| crystal | case | functional | remark | quadrupole coupling C_Q of ¹⁷O [MHz] |
|---|---|---|---|---|
| amorphous InGaZnO4 with a low mass density of 5.24 g cm⁻³ | O atom (bonded to 2 In and 1 Ga; 3.20 Å from the defect) at an O vacancy holding two H (charge 0; as two H on metals; the missing O was bonded to 2 In and 2 Zn; nearest metals Zn at 2.1 Å, In at 2.2 Å, Zn at 2.6 Å, In at 3.2 Å and Ga at 3.4 Å) | LAK on r²SCAN geometries | such values missed their lab check; a learned potential made the glass; includes a lasting rearrangement of the glass | 3.16 |